Simulation summary

According to DFT (PBE), Nb8AsP7 in C2 (+1.5% shear strain between [100] and [010]) has an E(ε) − E(0) of 1.139 meV/atom and a shear stress σs of 1.472 GPa.

According to DFT (PBEsol), GeSi11 in Cm, No. 8 (ε_biax = -0.8% in the (001) plane) has an E(ε) − E(0) of 1.502 meV/atom and an average in-plane stress (tensile positive) of -1.488 GPa.

According to DFT (PBE), BaMgTe2O7 in Ama2, No. 40 (uniaxially strained by +1.5% along [100]) has an E(ε) − E(0) of 1.721 meV/atom and a uniaxial stress (tension positive) of 2.612 GPa.

According to EAM (force field), PtPd4 in R-3m, No. 166 (uniaxial ε_[0001] = +2%, ε⊥ = 0) has an E(ε) − E(0) of 5.102 meV/atom and a uniaxial stress (tension positive) of 5.333 GPa.